Compound, Space group, System, Method, Remark, Result
Hf1 Os1 Si1, "P-62m, hexagonal", -2.4% axial strain in the [11-20] direction, PET-OMAD-S (machine-learned potential), -, E_strain 8.567 meV atom⁻¹; applied uniaxial stress (σ > 0 for tension) -7.463 GPa
Fe2PtPdNi8, Pm, -3% uniaxial strain along [001], SevenNet-l3i5 (machine-learned potential), -, E_strain 4.526 meV atom⁻¹; applied uniaxial stress (σ > 0 for tension) -4.016 GPa
ordered CoGe0.25Si0.75, "R3, rhombohedral", +1% axial strain in the [0001] direction, MACE-MPA-0 (machine-learned potential), -, E_strain 1.056 meV atom⁻¹; applied uniaxial stress (σ > 0 for tension) 3.018 GPa
NaMnO2, P-1, "+1% uniaxial strain along [001], other dimensions held", PBE+U, doubtful: it includes the strain energy of another functional's geometry, E_strain -0.796 meV atom⁻¹
CoCu, P-6m2, +2.25% biaxial strain in the (10-10) plane, MEAM (force field), -, E_strain 9.821 meV atom⁻¹; mean in-plane normal stress in the tension-positive convention 5.798 GPa
wurtzite beryllium oxide, "P6_3mc, hexagonal", +2.4% (10-10) biaxial strain, PBE+D3, -, E_strain 11.20 meV atom⁻¹; mean in-plane normal stress in the tension-positive convention 11.12 GPa
Ag3 Cu1 In8, "C222, orthorhombic", -2.4% axial strain in the [100] direction, r2SCAN, doubtful, E_strain 1.794 meV atom⁻¹
Mg7 Ta1, "Fm-3m, cubic", +2% axial strain in the [001] direction, MACE-MPA-0 (machine-learned potential), -, E_strain 0.766 meV atom⁻¹; applied uniaxial stress (σ > 0 for tension) 0.613 GPa
Ge6 Si1 Sn5, "P31m, trigonal", "+1.5% shear, axes [1-100] and [11-20]", GFN1-xTB (tight binding), -, E_strain 0.515 meV atom⁻¹; shear stress τ 0.394 GPa
GeS (germanium monosulfide), "R3m, rhombohedral", "(0001)-plane biaxial strain: +1.5%, cell clamped out of plane", PBE, -, E_strain 3.718 meV atom⁻¹; mean in-plane normal stress in the tension-positive convention 1.817 GPa
Fe3C (iron carbide), "Pnma, orthorhombic", +0.75% (100) biaxial strain, MACE-MPA-0 (machine-learned potential), -, E_strain 1.201 meV atom⁻¹; mean in-plane normal stress in the tension-positive convention 2.724 GPa
CaGa2P2, P63/mmc, "+2.4% biaxial strain in the (0001) plane, other dimensions held", CHGNet 0.3.0 (machine-learned potential), -, E_strain 8.820 meV atom⁻¹; mean in-plane normal stress in the tension-positive convention 2.739 GPa
trigonal tellurium, "P3_121, trigonal", +2% (0001) biaxial strain, PBE+D3(BJ), -, E_strain 3.290 meV atom⁻¹; mean in-plane normal stress in the tension-positive convention 0.794 GPa
ordered W0.875Mo0.125, "C2/m, monoclinic", "(001)-plane biaxial strain: +2.4%, cell clamped out of plane", EAM (force field), -, E_strain 37.49 meV atom⁻¹; mean in-plane normal stress in the tension-positive convention 14.87 GPa
Al2 Ga1 In1 O6, "R3, rhombohedral", -1.6% axial strain in the [0001] direction, SevenNet-l3i5 (machine-learned potential), -, E_strain 2.213 meV atom⁻¹; applied uniaxial stress (σ > 0 for tension) -4.373 GPa
Ru4Ir, Cm, "+3% uniaxial strain along [010], other dimensions held", MACE-MPA-0 (machine-learned potential), -, E_strain 24.99 meV atom⁻¹; applied uniaxial stress (σ > 0 for tension) 18.04 GPa